Calculated properties

Crystal  Symmetry  System  Functional  Remark  Result
amorphous In-Zn oxide (In:Zn = 1:3)  -  O atom (neighbours Zn at 1.88 Å (which has 3 O), Zn at 1.95 Å (4 O), Zn at 1.99 Å (4 O), Zn at 2.00 Å (4 O); 3.8 Å from the defect) at an O vacancy with one H 3.4 Å away (charge -1; as H on metal; the missing O was bonded to 3 In and 1 Zn; the metals nearest to the vacant site are In at 1.7 Å, Zn at 2.0 Å, Zn at 2.2 Å, Zn at 2.7 Å and Zn at 3.0 Å)  HSE06 on r2SCAN geometries  such values missed their lab check; a learned potential made the glass; it may ionize in a larger cell; metals trap two of the electrons, and in HSE06 such forms are almost never as stable as charge +1  ¹⁷O quadrupolar coupling constant C_Q 3.44 MHz; EFG asymmetry parameter η 0.13
theta-aluminum oxide  -  Ga incorporated on the Al sublattice adjacent to H in an interstitial position, charge +1, C1 symmetry, local vibrational mode: the 2nd highest of 3, a bend or wag of H across its bonds to O and O  HSE06 at r2SCAN's lattice  -  harmonic vibrational frequency (100-site supercell, single k-point) 1433 1/cm
monoclinic HfO2  P21/c  Sn on Hf's site next to Ta on Hf's site, net spin 0 μB at charge -1 and 1 μB at charge -2, in a metastable form at charge -1  r²SCAN  such values missed their lab check  reorganisation energy λ for q = -1, starting at the q = -2 equilibrium geometry 0.77 eV; S (q = -1, from the q = -2 geometry) 16; effective mode energy in charge state -1, one-dimensional -1/-2 configuration coordinate 39 meV; effective mode energy in charge state -2, one-dimensional -1/-2 configuration coordinate 37 meV
oxidative addition [Rh(Me-amd)(CO)] + H2S → [RhH(Me-amd)(SH)(CO)] in the gas phase  -  Me-amd: N,N'-dimethylacetamidinate  PBE0-D3(BJ)//ωB97X-D3(BJ)  the same calculation in ωB97M-V missed its lab check on transition metals' reaction enthalpies  heat of reaction ΔH at 298 K -130.3 kJ mol⁻¹
AlF2I(a) → AlF2(a) + I(a) on the Al-terminated (100) face of NiAl  -  -  harmonic transition-state theory on r2SCAN+rVV10//rev-vdW-DF2  the same calculation in rev-vdW-DF2 missed its lab check on barriers  200 °C forward rate constant, log10(k/s⁻¹) 11.4; 300 °C forward rate constant, log10(k/s⁻¹) 11.6; 400 °C forward rate constant, log10(k/s⁻¹) 11.8; lg(k_rev/s⁻¹) at 300 °C, site-normalised, unit coverages 10.1; base-10 logarithm of the reactive sticking coefficient at 300 °C 0.0
bare TiN(100)  -  ordered monolayer of the alkyne C20H38 (R-C≡CH → RCC* + ½ H2, R = octadecyl), 4.48 molecules per nm², 2 per cell  optB88-vdW on rev-vdW-DF2 geometries  not checked against measurements; noisy by about 0.05 eV  substrate work function before coating 3.19 eV
beta-gallium(III) oxide  C2/m  Mn incorporated on the Ga sublattice, octahedral Ga site, charge state +1, 3 unpaired electrons, no free-carrier scattering, 1×10²⁰ cm⁻³  HSE06 (partly with r2SCAN force constants) + T-matrix and Boltzmann transport  the same calculation in r2SCAN missed its lab check on dopants that give free carriers; leaves out scattering by the defect's spin or reorientation; the longest shear waves are probably too slow  average defect scattering rate of 1 THz phonons from mass contrast alone 0.0035 ns⁻¹
4H-silicon carbide  P63mc  Ga incorporated on the Si sublattice adjacent to O in an interstitial position, ground-state configuration in each charge state  DD-r2SCAN  not checked against measurements  relaxation volume at charge +1, Fermi level at the top of the valence band 13.9 Å^3; V_rel (q = +1, EF = CBM) 14.4 Å^3; gradient of formation energy against tensile biaxial strain, (001) plane, charge +1, p-type limit (EF at VBM) -325 meV/%; dE_f/dε for uniaxial stress ∥ [100] (ε > 0 in tension, q = +1, EF = E_VBM, min. over orientations) -145 meV/%; upper limit over orientations of the formation energy vs. tensile strain slope, uniaxial stress along [100], charge +1, Fermi energy at the valence band edge -99 meV/%
F-covered Au(111) at a coverage of 10.3 F atoms/nm², starting from the clean surface  -  0.87 nm² supercell  r2SCAN+rVV10  a rebuilt layer, which a real surface needn't reach; from a provisional projection  pre-modification mean ICOHP of the Au-Au back bonds that survive, at surface Au that becomes bonded to 1 added F -0.67 eV; back-bond strength as mean ICOHP after modification, intact Au–Au bonds of surface Au bonded to 1 added F -0.66 eV
amorphous Ga-Zn oxide (Ga:Zn = 5:1)  -  O atom (bonded to 2 Ga and 1 Zn; 1.62 Å from the defect) at interstitial H (charge +1; as a hydroxyl; nearest metals Ga at 2.4 Å, Ga at 2.4 Å, Ga at 2.6 Å, Zn at 2.7 Å and Zn at 3.1 Å)  r²SCAN  not checked against measurements; a learned potential made the glass; without the cell's charged background, about 0.2 eV higher per unit of positive charge; with the core hole its sign may differ  initial-state O 1s core-level shift (CLS) from the mean O binding energy in the defect-free film -0.06 eV; defect-induced initial-state shift in the O 1s binding energy of the same atom 0.58 eV
SiH2CH3* → SiHCH3* + H* on the Si/Ti-terminated C54-TiSi2(131) surface (lattice parameters a < b < c)  -  -  r2SCAN+rVV10//rev-vdW-DF2  the same calculation in rev-vdW-DF2 missed its lab check  intrinsic activation energy of the surface step, from the adsorbed reactant 0.37 eV
C on O's site with added H near the interface of amorphous SiO2 on amorphous InGaZnO4  -  1.2 Å into the amorphous SiO2 from interface 1  r²SCAN  one site in one model; includes a wider rearrangement of the stack; an unsure charge correction; the passivant doesn't stay bonded at the defect; not checked against measurements  Eb(H) referenced to H interstitial 4.1 Å inside a-SiO2, bound > 0, EF = midgap of a-InGaZnO4 0.31 eV